First-principles data

Q: What does HSE06 ΔSCF give for an O atom (bonded to 2 Si at 1.65 to 1.67 Å with an angle of 138°; 2.4 Å from the defect's centre; 0.1 Å into the Si0.75Ge0.25 from the Si0.75Ge0.25/SiO2 interface at the channel's upper face) at a Si dangling bond (backed by one Ge, one O and one Si) with added Br (charge 0; 0.2 Å into the Si0.75Ge0.25 from the Si0.75Ge0.25/SiO2 interface at the channel's upper face) in a stack of HfO2/SiO2 on strained Si0.75Ge0.25(001) lattice-matched in plane to Si (remark: atoms' shifts narrowly missed their lab check; one small model of the interface; the alloy is an ordered stand-in)?
A: The change in the same atom's O 1s binding energy on introducing the defect is 0.17 eV.

Q: What does PBEsol ΔSCF on r²SCAN+rVV10 geometries give for a surface O atom (bonded to H and 2 La; accepting an H bond from O; 0.2 Å above the adsorbate-free surface's top heavy atom) beside intact adsorbed MeOH on hydroxylated hexagonal La2O3(0001) with a surface OH concentration of 10.0 × 10¹⁴ cm⁻² (adsorbate coverage of 0.83 per nm²) (remark: its lab check passed, but had no case like this; one of several forms of this termination; the surface is metastable, as it has a lower form; the substrate's O line converged slowly; a bond of the surface opens; a little less sure, as it converged slowly)?
A: The XPS chemical shift of O 1s from the substrate component is 2.58 eV.

Q: What does r²SCAN ΔSCF on HSE06 geometries give for an O atom (bonded to 2 Si at 1.60 to 1.62 Å with an angle of 161°; 4.1 Å from the defect's centre; 1.9 Å into the amorphous SiO2 from the interface) at a Si dangling bond (backed by three Si, a centre of the Pb family) (charge 0; spin moment 1 μB; 1.1 Å into the Si from the interface) in a stack of (111)Si/SiO2 structure (model no. 2) (remark: atoms' shifts narrowly missed their lab check; one small model of the interface; the mean of any spin-split line)?
A: The change in the same atom's O 1s binding energy on introducing the defect is -0.01 eV.

Q: What does LAK ΔSCF on r²SCAN geometries give for an O atom (neighbours Ga at 1.89 Å (which has 5 O), Ga at 1.98 Å (5 O), In at 2.12 Å (5 O)) in amorphous In-Ga-O with In:Ga = 2:1 (pristine, quenched model 6) (remark: not checked against measurements; a learned potential made the glass)?
A: The core-electron binding energy shift ΔCEBE of O 1s from the O mean in the defect-free film is -0.01 eV.

Q: What does HSE06 ΔSCF on r²SCAN geometries give for an O atom (of a hydroxyl; neighbours Ga at 2.09 Å (which has 5 O), In at 2.13 Å (6 O), In at 2.48 Å (5 O); H at 0.964 Å; 0.96 Å from the defect) at interstitial H (charge -1; as a hydroxyl; nearest metals Ga at 2.3 Å, Ga at 2.4 Å, In at 2.5 Å, Ga at 2.6 Å and In at 2.9 Å) in a-In–Ga–Zn–O with cation ratio In:Ga:Zn = 1:2:1 (remark: a learned potential made the glass; metals trap two of the electrons, and in HSE06 such forms are almost never as stable as charge +1; includes a lasting rearrangement of the glass; without the cell's charged background, about 0.2 eV higher per unit of positive charge)?
A: The core-electron binding energy shift ΔCEBE of O 1s from the O mean in the defect-free film is 0.85 eV.

Q: What does HSE06 ΔSCF give for an O atom (bonded to 4 Hf at 2.13 to 2.25 Å; 3.0 Å from the defect's centre; 2.7 Å into the monoclinic HfO2 from the interface) at an O vacancy (charge 0; 3.5 Å into the monoclinic HfO2 from the interface) in a stack of monoclinic HfO2(001) on amorphous SiO2 (remark: atoms' shifts narrowly missed their lab check; one small model of the interface)?
A: The O 1s core-electron binding energy (CEBE) minus its mean inside the monoclinic HfO2 without the defect is 0.49 eV.

Q: What does r²SCAN ΔSCF on HSE06+D3(BJ) geometries give for an O atom (bonded to 4 Hf at 2.11 to 2.27 Å; 2.6 Å from the defect's centre; 5.0 Å into the amorphous HfO2 from the interface) at an O vacancy (charge 0; 6.4 Å into the amorphous HfO2 from the interface) in a stack of amorphous HfO2 on monolayer WSe2 (remark: atoms' shifts narrowly missed their lab check; one small model of the interface)?
A: The change in the same atom's O 1s binding energy on introducing the defect is -0.07 eV.

Task: estimate the LAK ΔSCF on r²SCAN geometries result for an O atom (of a hydroxyl; neighbours Ga at 1.88 Å (which has 5 O), Zn at 2.10 Å (5 O); H at 0.971 Å; 0.97 Å from the defect) at an O vacancy holding two H (charge +2; as one H on metal and a hydroxyl; the missing O was bonded to 1 Ga and 3 Zn; nearest metals Zn at 1.8 Å, Zn at 1.9 Å, Ga at 2.2 Å, Zn at 2.9 Å and Ga at 3.3 Å) in amorphous In-Ga-Zn oxide (In:Ga:Zn = 1:3:2) (remark: a learned potential made the glass; without the cell's charged background, about 0.2 eV higher per unit of positive charge).
Answer: core-electron binding energy shift ΔCEBE of O 1s from the O mean in the defect-free film 0.90 eV

Task: estimate the LAK ΔSCF on r²SCAN geometries result for an O atom (bonded to 4 Hf at 2.15 to 2.33 Å; 2.4 Å from the defect's centre; 4.1 Å into the monoclinic HfO2(010) from the electrode's outer plane) at H on O's site (1.8 Å into the monoclinic HfO2(010) from the electrode's outer plane) in a stack of Mo(110)/m-HfO2(010)/Mo(110) MIM structure with 5.6 added oxygen atoms per nm² (remark: atoms' shifts narrowly missed their lab check; one small model of the interface; the shift's zero is unsure by a few tenths of an eV).
Answer: oxygen 1s core-electron binding energy relative to its average between 3 and 5.5 Å from the metal in defect-free monoclinic HfO2(010) 0.28 eV

Task: estimate the HSE06 ΔSCF on r²SCAN+rVV10 geometries result for an O atom (bonded to H and C; donating an H bond to O) of intact adsorbed acetic acid on fluorinated m-HfO2(001) with 7.6 bridging F/nm² (adsorbate coverage of 0.95 per nm²) (remark: not checked against measurements; one of several forms of this termination; the surface is metastable, as it has a lower form).
Answer: O 1s core-level shift with respect to the O atom bound to H and C in gaseous AcOH -0.84 eV

Q: What does r²SCAN ΔSCF on r²SCAN+rVV10 geometries give for an O atom (bonded to Ru, and to Si of the surface; one of 2 alike) of intact adsorbed RuO4 on chlorine-passivated Si0.5Ge0.5(100)-2×1 surface (one Cl on each dimer atom) (adsorbate coverage of 0.82 per nm²) (remark: not checked against measurements; one random arrangement of the alloy; at best metastable, as a reacted form is lower; a bond of the surface opens; less sure, as electrons probably drifted into a level that the hole pulls down)?
A: The chemical shift ΔEb of the oxygen 1s binding energy relative to oxygen bonded to ruthenium in RuO4 vapour is -2.74 eV and the final-state component ΔE_final of the O 1s shift from O bonded to Ru in RuO4 gas is -1.81 eV.

Q: What does r²SCAN ΔSCF give for an O atom (neighbours Zn at 1.92 Å (which has 4 O), In at 2.04 Å (4 O), In at 2.04 Å (5 O); 2.53 Å from the defect) at interstitial H (charge -1; as H on metal; nearest metals In at 1.9 Å, In at 2.0 Å, In at 2.9 Å, Zn at 3.1 Å and Zn at 3.4 Å) in amorphous In-Zn-O with In:Zn = 5:1 (remark: not checked against measurements; a learned potential made the glass; usually not the lowest form at this charge; without the cell's charged background, about 0.2 eV higher per unit of positive charge)?
A: The core-electron binding energy shift ΔCEBE of O 1s from the O mean in the defect-free film is -0.50 eV.